Calculated properties

| Formula | Case | Method | Remark | Result |
|---|---|---|---|---|
| SiHOC(CF₃)(CHC(CF₃)(O)) adsorbate on Ru(0001) | - | rev-vdW-DF2 | this method missed its lab check | ΔE_form against gas-phase H₂O, CH₄, SiH₄, HF and H₂ 6.10 eV |
| a-Ga₂O₃ | O atom (bonded to 3 Ga; 2.60 Å from the defect) at an O vacancy holding two H (charge 0; as two H on metals; the missing O was bonded to 3 Ga; nearest metals Ga at 1.8 Å, Ga at 1.8 Å, Ga at 2.5 Å, Ga at 3.1 Å and Ga at 3.5 Å) | HSE06 on r2SCAN geometries | such values missed their lab check; a learned potential made the glass | NQCC C_Q for ¹⁷O 6.60 MHz |
| gas-phase dissociative electron attachment e⁻ + Ru(EtCp)Et(CO) → Ru(EtCp)Et⁻ + CO | - | B2GP-PLYP-D3(BJ)//ωB97X-D3(BJ) | not checked against measurements | thermodynamic threshold energy at 0 K 2.02 eV |
| In-Ga-Zn oxide (amorphous, 2:1:2 metal atomic ratio) | O atom (bonded to 3 In and 1 Zn; 2.94 Å from the defect) at interstitial H (charge -1; as a hydroxyl; nearest metals Zn at 2.3 Å, Zn at 2.4 Å, In at 2.5 Å, In at 2.7 Å and In at 3.3 Å) | HSE06 on r2SCAN geometries | such values missed their lab check; a learned potential made the glass; metals trap two of the electrons, and in HSE06 such forms are almost never as stable as charge +1; includes a lasting rearrangement of the glass | NQCC C_Q for ¹⁷O 1.60 MHz |
| Si(001)-2×1 with adsorbed H on all spectator sites | band of the symmetric Si-H stretch of SiH3 bonded to Ge (one mode per cell) at the reacting site after the step SiH3CH3(g) → SiH3* + CH3* (at the two atoms of one dimer (bare Ge and bare Ge)), 2.4 nm² surface cell | r2SCAN+rVV10 | the product may have lower forms | mean internuclear distance r of the bonds taking part in the stretch 1.485 Å; longitudinal Cartesian force constant between the bonded atoms 16.6 eV/Å² |
| single interstitial Al atom in a-TiN | initial guess: largest voids, structure relaxed, mean across sites | r2SCAN | this method missed its lab check; a learned potential made the glass; the glass settled further at some sites; other atoms move most in some hops; some hops don't start from their lowest state; single hops understate the barrier to diffusion | minimum migration energy for one hop 1.62 eV; solution energy at the saddle point of the lowest-barrier hop, relative to bulk Al 2.13 eV |
| Be + Ba system (two neutral atoms in free space) | lowest electronic state found, relative to the separated-atom limit | scalar-relativistic MP2 | not checked against measurements | V(r = 0.4 Å) 911.7 eV; V(r = 0.45 Å) 682.5 eV; V(r = 0.6 Å) 309.2 eV; V(r = 0.7 Å) 192.6 eV; V(r = 0.8 Å) 126.4 eV; V(r = 0.9 Å) 86.52 eV |
| wurtzite-type AlN with magnesium substituted on 25% and tantalum on 12.5% of the cation sites | biaxially strained (-1%) (0001) film, single Al₃₀Mg₁₂Ta₆N₄₈ SQS, coherent polarization reversal through the layered hexagonal phase | r2SCAN+rVV10 | not checked against measurements | barrier height for polarization switching 296.5 meV per formula unit; energy difference between the reversed and initial states at fixed dopant positions -0.6 meV per formula unit; Psp (half the switching charge along c) 127.8 μC/cm² |
| Si₃N₄(0001) (β phase) covered by NH₂ at 6.0 per nm² and NH at 6.0 per nm² | etch step (*N)2(*NH)SiF + H(g) → (*N)2SiF• + *NH2 (H• breaking the Si-N back bond (to *NH), from the N side), 1.50 nm² supercell | r2SCAN+rVV10 | not checked against measurements | adsorption energy of the reactant in the initial state, negative when bound -0.15 eV |
| bare TiN(100) surface | reaction Ru(EtCp)2 → C14H17Ru* + H* (by C-H scission, on the surface's metal atoms; Ru(EtCp)2 = bis(ethylcyclopentadienyl)ruthenium) at a full inhibitor layer of trimethoxy(propyl)silane (bound by Si(nPr)(OMe)3 → SiC5H13O2* + CH3O*; 1.7 per nm²), surface cell area 1.78 nm² | rev-vdW-DF2//r2SCAN+rVV10 | not checked against measurements; from a constrained structure, not a true saddle; its electronic state is in doubt; other bonds change too | reaction barrier from the adsorbed state 2.34 eV |
| dissociation of adsorbed cyclo[C(CH₃)CH₂CH₂CH₂CH] into cyclo[C(CH₃)CH₂CH₂CHCH]* and H* on Ir(111) | - | RPBE//rev-vdW-DF2 | - | transition-state level on the energy profile, with the gas-phase reactant as zero 0.76 eV |
| an isolated pair of neutral Pd and In atoms | lowest electronic state found, relative to the separate atoms | scalar-relativistic MP2 | not checked against measurements | V(r = 0.9 Å) 390.3 eV; V(r = 1 Å) 251.4 eV; V(r = 1.1 Å) 163.6 eV; V(r = 1.2 Å) 107.3 eV; V(r = 1.3 Å) 69.30 eV; V(r = 1.4 Å) 43.64 eV |